DFT results

r²SCAN+rVV10 gives In7SnBi5 in Cm an In 5s projected DOS at the Fermi level (states/eV per In atom) of 0.096, an In 5p projected DOS at the Fermi level (states/eV per In atom) of 0.31, a Sn 5s projected DOS at the Fermi level (states/eV per Sn atom) of 0.097, a Sn 5p projected DOS at the Fermi level (states/eV per Sn atom) of 0.34, a Bi 6s projected DOS at the Fermi level (states/eV per Bi atom) of 0.046 and a Bi 6p projected DOS at the Fermi level (states/eV per Bi atom) of 0.41.
r2SCAN gives Ca4AuSn8 in Pmm2, orthorhombic a Ca 3d projected DOS at the Fermi level (states/eV per Ca atom) of 0.38, an Au 5d projected DOS at the Fermi level (states/eV per Au atom) of 0.085, a Sn 5s projected DOS at the Fermi level (states/eV per Sn atom) of 0.046 and a Sn 5p projected DOS at the Fermi level (states/eV per Sn atom) of 0.44.
r2SCAN gives Mg3Pt in P63/mmc a Pt 5d projected DOS at the Fermi level (states/eV per Pt atom) of 0.16.
r2SCAN predicts that Ca4AuZn3 in Pmm2, orthorhombic has a Ca 3d projected DOS at the Fermi level (states/eV per Ca atom) of 0.65, an Au 5d projected DOS at the Fermi level (states/eV per Au atom) of 0.042 and a Zn 3d projected DOS at the Fermi level (states/eV per Zn atom) of 0.006.
r2SCAN predicts that Cr2As in P-62m, hexagonal has a Cr 3d projected DOS at the Fermi level (states/eV per Cr atom) of 0.47, an As 4s projected DOS at the Fermi level (states/eV per As atom) of 0.031 and an As 4p projected DOS at the Fermi level (states/eV per As atom) of 0.15.
r2SCAN predicts that Mn2Pt4Zn3 in C2/m has a Mn 3d projected DOS at the Fermi level (states/eV per Mn atom) of 0.22, a Pt 5d projected DOS at the Fermi level (states/eV per Pt atom) of 0.18 and a Zn 3d projected DOS at the Fermi level (states/eV per Zn atom) of 0.009.
r2SCAN gives TiCr2Ni9 in P4/mmm, tetragonal a Ti 3d projected DOS at the Fermi level (states/eV per Ti atom) of 0.18, a Cr 3d projected DOS at the Fermi level (states/eV per Cr atom) of 1.09 and a Ni 3d projected DOS at the Fermi level (states/eV per Ni atom) of 0.72.
r2SCAN predicts that Mg8RuAg2 in C2/m, monoclinic has a Ru 4d projected DOS at the Fermi level (states/eV per Ru atom) of 0.97 and an Ag 4d projected DOS at the Fermi level (states/eV per Ag atom) of 0.022.